Calculated properties

HSE06 predicts that Cl in Cmce has a computed energy band gap of 3.69 eV.